orthorhombic Au$_2$BiSn (space group No. 59) / r2SCAN+rVV10 / reflectance (450 nm) 66 % / reflectance (550 nm) 74 % / reflectance (633 nm) 76 % / reflectance (650 nm) 76 %
tetragonal Mg$_4$SnZn$_3$ (space group No. 123) / DFT (r2SCAN) / reflectance (450 nm) 79 % / reflectance (550 nm) 75 % / reflectance (633 nm) 77 % / reflectance (650 nm) 78 %
cubic AgK$_3$ (space group No. 225) / DFT (r2SCAN) / reflectance (450 nm) 51 % / reflectance (550 nm) 58 % / reflectance (633 nm) 79 % / reflectance (650 nm) 80 %
hexagonal B$_8$Nb$_7$Ru$_6$ (space group No. 175) / DFT (r2SCAN) / reflectance (450 nm) 59 % / reflectance (550 nm) 61 % / reflectance (633 nm) 59 % / reflectance (650 nm) 59 %
monoclinic CuIn$_2$La$_8$ (space group No. 12) / DFT (r2SCAN) / reflectance (450 nm) 64 % / reflectance (550 nm) 63 % / reflectance (633 nm) 64 % / reflectance (650 nm) 64 %
monoclinic AgGa$_2$Zn$_8$ (space group No. 12) / DFT (r2SCAN) / reflectance (450 nm) 82 % / reflectance (550 nm) 81 % / reflectance (633 nm) 79 % / reflectance (650 nm) 78 %
Sc4Ir3Ga (space group P4/mmm) / DFT (r2SCAN) / reflectance (450 nm) 32 % / reflectance (550 nm) 43 % / reflectance (633 nm) 57 % / reflectance (650 nm) 60 %
rhombohedral As$_2$IrSr (space group No. 166) / DFT (r2SCAN) / reflectance (450 nm) 35 % / reflectance (550 nm) 37 % / reflectance (633 nm) 36 % / reflectance (650 nm) 35 %
Mg5AgIn6 (space group Immm) / DFT (r2SCAN) / reflectance (450 nm) 84 % / reflectance (550 nm) 83 % / reflectance (633 nm) 79 % / reflectance (650 nm) 78 %
Zr6PdAl2 (space group P-62m) / DFT (r2SCAN) / reflectance (450 nm) 57 % / reflectance (550 nm) 54 % / reflectance (633 nm) 56 % / reflectance (650 nm) 56 %
rhombohedral Be$_3$Ni$_4$Si (space group No. 166) / DFT (r2SCAN) / reflectance (450 nm) 45 % / reflectance (550 nm) 53 % / reflectance (633 nm) 56 % / reflectance (650 nm) 57 %
tetragonal BiPdSr (space group No. 109) / r2SCAN+rVV10 / reflectance (450 nm) 40 % / reflectance (550 nm) 41 % / reflectance (633 nm) 48 % / reflectance (650 nm) 47 %